A (010) film of disilicon dinitride oxide (Si₂N₂O) (around 8 angstroms thick, outermost nitrogen swapped out for arsenic) was studied in PBE+D3, where its theoretical lowest direct band-gap energy E_dir equals 0.807 eV. N substituting for O (site 10 of 12) in WMo3O12 [Pm] (4.17% N) was studied in rVV10, where its net spin magnetic moment per cell equals 1 μB and its largest on-site spin moment equals 0.520 μB. the trigonal Fe₂Ni(0001) surface [P3̄m1, trigonal] (7.2-Å-thick slab) was studied in GGA-PBEsol, where its work function φ equals 4.04 eV. Within HSE, the monoclinic ordered Sn₀.₂₅Ge₀.₇₅Te(010) surface [Cm, monoclinic] (6.3-Å-thick slab) is found to have an electron affinity of 4.20 eV. Within GGA-PBE, a neutral Ti-on-P antisite in hexagonal Br₂PRbTi [P6̄m2, hexagonal] (35-atom supercell, referenced to the pure elements) is found to have a defect formation enthalpy ΔH_f of 2.73 eV. Sb at the Te position in tetragonal ordered CdSe₀.₇₅Te₀.₂₅ [P4/mmm, tetragonal] (substitution level 1/4) was studied in rev-vdW-DF2 (remark: doubtful: it includes the strain energy of another functional's geometry), where its substitution energy E_sub equals 1.00 eV. the rhombohedral CoNiSi₄(101̄0) surface [R3̄m, rhombohedral] (6.5-Å-thick slab) was studied in GGA-PBEsol, where its electronic density of states near the Fermi level (within about 0.2 eV) equals 0.518 states/eV per atom. the chalcopyrite silver selenogallate(110) surface (8.4-Å-thick slab) was studied in HSE06@PBE, where its theoretical lowest direct band-gap energy E_dir equals 2.368 eV. Experiment gives bulk AgGaSe2 (chalcopyrite, I-42d) a band gap of 1.8 eV (298 K). The (001) surface plane of monoclinic yttrium orthoniobate (YNbO₄) [P2/c, monoclinic] (5.3-Å-thick slab) was studied in GGA-PBEsol, where its electron affinity equals 3.17 eV. ScB5N6 [Amm2] was studied in PBE+D3(BJ), where its density equals 2.697 g/cm3, its mean NN distance equals 1.508 Å and its mean bond length at the Sc site for 3-fold coordination equals 1.952 Å. the fluorite-type nickel disilicide(110) surface (5.8-Å-thick slab) was studied in MACE-MPA-0 (machine-learned potential), where its γ_surf equals 1.21 J m-2. Within PET-OMAD-S (machine-learned potential), the (010) surface of PdAg2ZnAl4 [Amm2] (5.9 Å film) is found to have a γ_surf of 0.98 J m-2.